We ran HSE06 on r2SCAN geometries on an O atom (bonded to 2 Ga and 1 Zn; 3.57 Å from the defect) at interstitial H (charge -1; as a hydroxyl; nearest metals In at 2.4 Å, Ga at 2.5 Å, Ga at 2.7 Å, In at 2.8 Å and In at 2.8 Å) in amorphous multicomponent oxide with In, Ga and Zn cations in a mole ratio of 1:4:1 (remark: such values missed their lab check; a learned potential made the glass; metals trap two of the electrons, and in HSE06 such forms are almost never as stable as charge +1; includes a lasting rearrangement of the glass) and found that its electric quadrupole coupling constant C_Q of the O-17 nucleus is 4.82 MHz.

We ran LAK on r2SCAN geometries on an O atom (bonded to 1 In, 1 Ga and 2 Zn; 3.13 Å from the defect) at an O vacancy holding two H (charge +2; as one H on metal and a hydroxyl; the missing O was bonded to 1 In and 2 Ga; nearest metals Ga at 1.8 Å, In at 2.2 Å, Ga at 2.5 Å, Ga at 3.4 Å and Ga at 3.8 Å) in amorphous multicomponent oxide with In, Ga and Zn cations in a mole ratio of 2:3:1 (remark: such values missed their lab check; a learned potential made the glass; the sign means little, as η is near 1) and found that its electric quadrupole coupling constant C_Q of the O-17 nucleus is -2.09 MHz.

When a Mn monomer at a close-packed step on Ni(100) is calculated with transition-state theory on r2SCAN+rVV10 with RPBE's prefactor (remark: this method missed its lab check on barriers), the Γ_hop per path for step descent at 25 °C is 3.9e-05 s⁻¹, the Γ_hop per path for step descent at 100 °C is 0.10 s⁻¹, the Γ_hop per path for step descent at 250 °C is 780 s⁻¹ and the Γ_hop per path for step descent at 400 °C is 110000 s⁻¹.

We ran binary-encounter-Bethe (BEB) theory on G0W0 levels//ωB97X-D3(BJ) on gaseous ZnHMe (name: hydrido(methyl)zinc) (remark: not checked against measurements) and found that its total cross section for ionization by electron impact at 12 eV is 0.287 Å², its total cross section for ionization by electron impact at 15 eV is 1.06 Å², its total cross section for ionization by electron impact at 20 eV is 2.55 Å², its total cross section for ionization by electron impact at 30 eV is 4.66 Å², its total cross section for ionization by electron impact at 50 eV is 6.37 Å² and its total cross section for ionization by electron impact at 70 eV is 6.79 Å².

We ran r2SCAN ΔSCF on r2SCAN+rVV10 geometries on a surface Ga atom (bonded to 3 N, and to C of the adsorbate; 0.2 Å above the adsorbate-free surface's top heavy atom) beside reacted AlMe2Cl (split into CH3AlCl (on Ga and N) and CH3 (on Ga)) on bare GaN(10-10) (coverage 1.01 per nm²) (remark: its lab check passed, but had no case like this; its calibration, in a metal, may not carry over; other products may be lower) and found that its Ga 2p3/2 binding energy (referenced to the vacuum level of the adsorbate-free surface, calibrated to one measured line) is 1121.59 eV.

We ran r2SCAN+rVV10 with HSE06 band edges on calcium replacing molybdenum in 3R-MoS2 (R3m) (best-case growth conditions for incorporation, μ_Ca = -4.95 eV and μ_Mo = -2.97 eV with the elemental standard states as zero) (remark: not checked against measurements) and found that its formation energy at the VBM for charge state 0 is 5.04 eV, its formation energy at the VBM for charge state -1 is 5.25 eV, its formation energy at the VBM for charge state -2 is 5.98 eV and its energy of defect formation with the Fermi level at the gap centre is 4.54 eV.

We ran r2SCAN on HSE06 geometries on niobium replacing hafnium paired with lanthanum replacing hafnium in monoclinic HfO2 (P2_1/c) (charge -1, spin 1/2, about C1 symmetry, nucleus: O with 3 Hf at 2.07 to 2.32 Å, 1 Nb at 2.27 Å and 1 O at 2.37 Å, 2.27 Å from the atom with the most spin) and found that its local spin population from Voronoi analysis is 0.029 electrons.

When boron replacing oxygen in magnesium zinc oxide (MgZnO2) (Pmc2_1) (ordered alloy structure, 2a position with a local environment of 2 Mg and 2 Zn, site–neighbour distances averaging 1.98 Å) is calculated with HSE, the nearest-neighbour B–O distance, charge state +5 is 1.39 Å, the magnitude of the B displacement from its lattice site for defect charge +5 is 2.10 Å, the nearest-neighbour B–O distance, charge state +3 is 1.37 Å, the magnitude of the B displacement from its lattice site for defect charge +3 is 2.60 Å, the nearest-neighbour B–O distance, charge state +2 is 1.37 Å and the magnitude of the B displacement from its lattice site for defect charge +2 is 2.38 Å.